r²SCAN run on SeTe2Y4 [R-3m], (01-12)-oriented surface finished: surface formation energy = 0.94 J m-2
RPBE run on Chevrel-phase Mo3Se4, (11-23)-oriented surface finished: surface formation energy = 0.20 J m-2